DFT results

With r2SCAN, we obtain for Cr5Rh (space group P4/mmm) a net magnetic moment μ of 0.53 μB/atom.
With PBEsol, we obtain for Ta3AsTe3 (space group P63/m) a net magnetic moment μ of 0.00 μB/atom.
Calculations on Na2Sn(C2O4)2 (space group C2/c) with r2SCAN yield a shear modulus G of 17 GPa and a Young modulus of 41 GPa.
With r2SCAN, we obtain for Y5HfN4 (space group C2/m) a bulk modulus B_0 of 116 GPa.
With rev-vdW-DF2, we obtain for tetragonal LaBiOS2 a net magnetic moment μ of 0.00 μB/atom.
Calculations on the Ta3Se4 (13-40) surface (space group P63/m) with r2SCAN yield a surface energy σ of 0.70 J/m2.
Calculations on Cr6Ni16Si7 (space group Fm-3m) with r2SCAN yield a net magnetic moment μ of 0.28 μB/atom.
With r²SCAN+rVV10, we obtain for the Ag2Al2Te3S (110) surface (space group C2) a surface energy σ of 0.45 J/m2.
With r2SCAN, we obtain for a neutral v(La) center in LaAuIn (space group P-62m) (lanthanum chemical potential at its upper limit) a formation enthalpy of 3.07 eV.
With r2SCAN, we obtain for Se as a dilute alloying solute in Ni7PtSi8 (space group P-1) an E_sol(Se) of 1.04 eV, an E_sol(Se) at the solubility limit of 1.82 eV and a change in supercell volume due to one Se atom of 5.8 Å^3.
With r2SCAN, we obtain for the Co4Zn (121) surface (space group I4/m) (remark: on (121), next to Co) a r²SCAN barrier height E_b for dissociative chemisorption of gaseous H2O of 0.33 eV, a ΔE‡_diss(H2O*, r²SCAN) of 0.77 eV, an E_TS for H2O dissociation in r2SCAN of 0.329 eV and a dissociative chemisorption energy of H2O with fragments on neighbouring sites at the r²SCAN level of -1.16 eV.
With r2SCAN, we obtain for Cu2ZrIn (space group Fm-3m) a bulk modulus B_0 of 130 GPa.
Calculations on CaCeReH6 (space group F-43m) with HSE06 yield a theoretical smallest direct gap of 2.90 eV.
With r²SCAN+rVV10, we obtain for Y2Pd6Sn (space group P-3m1) a heat of formation of -0.77 eV/atom.
In the lab, Tl (phase not stated) shows a mean surface energy of 0.56 J/m² (553 K). With r²SCAN+rVV10, we obtain for the hcp thallium metal (11-22) surface a surface energy σ of 0.54 J/m2.
With r2SCAN, we obtain for PdCdSb (space group F-43m) a volume of 21.9 Å³ per atom.